First-principles data

[PBEsol] cinnabar CdTe (P3₁21), Sb_Te, 1 out of 12 (remark: doubtful): substitution energy = 1.2 eV
[PET-OMAD-S (machine-learned potential)] Al₄N₃P (P4̄3m), neutral N_P, 64-atom supercell, elemental reference states: E_form = -3.3 eV
[PBE0@PBE] Al2O3 (R-3), (11-20) surface, 9.6 Å film: calculated minimum direct band gap = 6.211 eV; vs lab value: bulk Al2O3 (corundum, R-3c): band gap 9.1 eV (300 K, normal-incidence specular reflectance)
[PBE+D3(BJ)] WMo3S8 (Pmm2), neutral W-on-Mo antisite (site 3 of 3), 24-atom cell, from the pure elements: E_form = 0.2 eV
[PBEsol] Au₂O₃ (Fdd2), (010) facet, thickness t = 6.4 Å: electron affinity (EA) = 6.4 eV
[PBE+D2] β-ZrNCl, two-dimensional crystal, 2L: IP = 6.6 eV
[HSE06@PBE] GaAlN2 (P3m1), (11-20) surface, 4.8 Å film: IP = 6.3 eV
[SevenNet-l3i5 (machine-learned potential)] Ag₃Pt (Pm3̄m): θD^el = 231.3 K
[PET-OMAD-S (machine-learned potential)] PdTeSe (P3m1), (112̄0) facet, thickness t = 5.9 Å: surface formation energy = 0.7 J/m²
[HSE06@PBE] Ge₂Si (C2/m), (100) facet, 18.0 Å slab, dangling bonds saturated with H: IP = 4.7 eV
[PBE+D3(BJ)] Cs₂TeBr₃Cl₃ (Fmm2): electron band mass = 0.52 m_e
[PBE] ordered Sc₀.₆Al₀.₄N (C2/m), (100) facet, thickness t = 6.9 Å: ⟨dNN⟩ = 1.997 Å, z_max − z_min of the slab's atomic positions = 6.303 Å, minimum distance between any two atoms = 1.863 Å
[PBEsol+D3(BJ)] LiAgAu₂I₈ (P1̄), neutral V_Au (site 2 of 2), 24-atom supercell, elemental reference states (remark: doubtful: it includes the strain energy of another functional's geometry): E_form = 1.0 eV
[PBE0] PbTiO₃ (P1̄), Sb_Pb, 1 out of 8: calculated energy of the lowest unoccupied state relative to the highest occupied state = 0.000 eV
[WC] O3-NaCoO₂, (112̄0) facet, thickness t = 10.1 Å: work function = 3.1 eV
[r2SCAN] ScHf5 (P-62m), Ta substituting for Sc, 1 in 6 (remark: doubtful: it includes the strain energy of another functional's geometry): substitution energy = 0.6 eV